Mn$_{6}$Co$_{6}$Ga$_{3}$Ge (manganese cobalt gallium germanide) (#160) was studied in r²SCAN, where its bulk modulus equals 146 GPa.
Hf9Mo4Fe (P63/mmc) was studied in r²SCAN, where its bulk modulus equals 136 GPa.